DFT results

Q: What does RPBE give for carbon interstitial at the coincident-site interface joining Al3Sc(111) to the Ta-terminated WC-type TaN(0001) face (one solute per 0.87 nm² of interface, lattice-matched at 1:4 surface cells with a 0° twist, mismatch strain of -1.6% and -1.6% taken up by TaN) (remark: the same calculation in r2SCAN missed its lab check; an idealized interface, with no sites tried inside the TaN; a lower, rearranged form isn't counted; the conductor would break within itself first)?
A: The Rice-Wang ΔW_sep per solute, solute retained on the cleaved TaN surface (< 0 embrittling) is -0.68 eV.

Q: What does scalar-relativistic Hartree-Fock give for an isolated pair of neutral C and V atoms (lowest electronic state found, spin-unrestricted) (remark: unlike r2SCAN's)?
A: The number of unpaired electrons (n_α − n_β) at r = 0.4 Å is 3, the number of unpaired electrons (n_α − n_β) at r = 0.45 Å is 3, the number of unpaired electrons (n_α − n_β) at r = 1 Å is 3 and the number of unpaired electrons (n_α − n_β) at r = 1.4 Å is 3.

Q: What does r²SCAN give for a Zn atom (bonded to 5 O; 3.82 Å from the defect) at an O vacancy (charge +2; the missing O was bonded to 3 In and 1 Ga; nearest metals In at 2.3 Å, In at 2.3 Å, Ga at 2.5 Å, In at 2.6 Å and In at 3.4 Å) in amorphous oxide with a metal composition of In:Ga:Zn = 5:1:3 (remark: such values missed their lab check; a learned potential made the glass)?
A: The electric quadrupole interaction constant C_Q(⁶⁷Zn) is -7.2 MHz and the asymmetry parameter of the nuclear quadrupole interaction is 0.35.

Task: estimate the r2SCAN+rVV10 result for a freestanding Hf0.5Zr0.5O2 membrane with (110) faces and 6 cation layers, derived from the tetragonal P42/nmc polymorph (indices defined for lattice constants 3.6, 3.6, 5.2 Å, hafnium and zirconium occupying alternate planes, double-sided adsorption with 2 NH3 per side in a 26 Å² cell) (remark: not checked against measurements; it may have no barrier to the lower form; only metastable).
Answer: average bond distance in metal layer 1 counting inward from the surface (mean of top and bottom) 2.172 Å, average bond distance in metal layer 2 counting inward from the surface (mean of top and bottom) 2.144 Å and average bond distance in metal layer 3 counting inward from the surface (mean of top and bottom) 2.152 Å

Task: estimate the r²SCAN result for interstitial H in amorphous In-Zn oxide (In:Zn = 2:1) (charge +1, as a hydroxyl whose O is bonded to Zn at 2.02 Å, In at 2.25 Å, In at 2.55 Å, with the next O 2.0 Å from H) (remark: a learned potential made the glass; this method's wavenumbers just missed their lab check).
Answer: harmonic O-H stretching frequency 3505 cm⁻¹, d(O–H) 0.978 Å and Bader atomic charge of H 0.59 e

Task: estimate the PBEsol ΔSCF on r2SCAN+rVV10 geometries result for a Cl atom (in ClMoO2; bonded to Mo) of the adsorbed product of the step O-H* + MoO2Cl2 → O-MoO2Cl* + HCl on TiN(111), with a full layer of O in the places of the next N, and H on one O in three (coverage 1.08 per nm²) (remark: its lab check passed, but had no case like this; an idealized termination; the product may have lower forms).
Answer: Cl 2p3/2 BE (vs. E_F, one-point calibration to experiment) 199.08 eV

Task: estimate the ωB97M-V/SMD//B3LYP-D4 result for the first intermediate in the aqueous cleavage of the Si-Si bond of Si(GeH3)(SiH3)(OH)-SiH3 (a cluster model of SiGe) by HF2⁻ (3 further explicit waters, etchant at 1 mol/L, associative path; at this point: adduct).
Answer: Wiberg bond index of the Si–Si bond to the leaving group 0.93, q_IAO(central Si) 0.82 e, IAO-derived partial atomic charge on the Si being displaced 0.31 e and new-bond Si–F Wiberg index 0.36

Q: What does ωB97M-V//PBE0-D3(BJ) give for the gas-phase reaction Zr(CF3)(OMe)3 → Zr(CF3)(OMe)2 + OMe (remark: not checked against measurements; a species has a lower, rearranged form)?
A: The bond-breaking enthalpy at 298 K is 470.5 kJ/mol, the ΔG (298 K, 1 bar) is 419 kJ/mol, the ΔG (500 K, 1 bar) is 381 kJ/mol and the ΔG (700 K, 1 bar) is 342 kJ/mol.

Task: estimate the ωB97M-V//ωB97X-D3(BJ) result for the gas-phase dissociative electron attachment e⁻ + SnEt2Cl → SnEtCl⁻ + C2H5 (remark: not checked against measurements).
Answer: thermochemical onset at 0 K 0.01 eV

Task: estimate the r2SCAN-D4//ωB97X-D3(BJ) result for gaseous AlClBr (name: bromochloroaluminium) (remark: not checked against measurements).
Answer: IP_vert 8.74 eV, EA (vertical) 1.65 eV, adiabatic electron affinity 2.17 eV and negative-ion vertical detachment energy 2.67 eV

Task: estimate the LDA + Kubo-Greenwood on PBEsol geometries result for randomly placed Si atoms on Ti sites in Ti (P63/mmc) (3.1 per 100 lattice sites, atoms at rest, averaged over directions) (remark: not checked against measurements).
Answer: ρ_res 67.4 μΩ-cm and concentration-normalised residual resistivity of the defects 22 μΩ cm per % of sites

Task: estimate the r2SCAN+rVV10 result for H2O adsorbed on a full inhibitor layer of bis(dimethylamino)dimethylsilane (bound by SiMe2(NMe2)2 + H* → SiC4H12N* + C2H7N; 0.7 per nm²) on SiOCH, modeled as methylated amorphous SiO2 with 2.8 Si-CH3 and 1.4 OH per nm² (1.45 nm² supercell) (remark: one patch of a glass that a learned potential made; the slab may have a lower form).
Answer: difference in cell dipole moment, after minus before adsorption (positive if its positive end points outward) -0.24 e Å, ZPVE contribution to the adsorption energy 0.07 eV and harmonic ΔS of adsorption at 250 °C and 1 bar -115 J/(mol K)